Calculated properties

- Co<sub>4</sub>GeSi (Pmn2<sub>1</sub>): SevenNet-0 (machine-learned potential) formation enthalpy -0.32 eV atom⁻¹
- PdPbBr<sub>6</sub> (palladium lead bromide) (R-3m): MACE-MPA-0 (machine-learned potential) (remark: doubtful: it includes the strain energy of another functional's geometry) formation enthalpy -0.62 eV atom⁻¹
- OPb<sub>5</sub>Se<sub>5</sub> (C2/m): DFT-PBEsol formation enthalpy -0.40 eV atom⁻¹
- Tl2GeClBr5 (I4mm): DFT (r2SCAN) formation enthalpy -0.93 eV atom⁻¹
- CSb<sub>2</sub>Sc<sub>4</sub> (I4/mmm): DFT-PBEsol formation enthalpy -0.92 eV atom⁻¹
- intermetallic Pt<sub>2</sub>FeCo (Imm2): DFT (r2SCAN) formation enthalpy -0.16 eV atom⁻¹
- tungsten digermanide (I4/mmm): DFT (r2SCAN) formation enthalpy 0.13 eV atom⁻¹
- DyInCu3Au (R3m): DFT (r2SCAN) (remark: doubtful: it includes the strain energy of another functional's geometry) formation enthalpy -0.38 eV atom⁻¹